DFT results

crystal, system, theory, remark, s contribution to the local spin moment in the PAW sphere [electrons], p-electron spin moment of the atom within its PAW sphere [electrons]
amorphous 1:2:1 indium-gallium-zinc oxide, "O atom (neighbours Ga at 1.91 Å (which has 3 O), Zn at 1.94 Å (4 O), Zn at 1.99 Å (4 O), In at 2.31 Å (6 O); 2.91 Å from the defect) at an O vacancy (charge +1; the missing O was bonded to 2 In and 1 Ga; nearest metals Ga at 1.9 Å, In at 2.2 Å, In at 2.3 Å, Zn at 2.9 Å and In at 3.7 Å)", HSE06 on r2SCAN geometries, a learned potential made the glass; this form is never the stable one in HSE06, 0.006, 0.049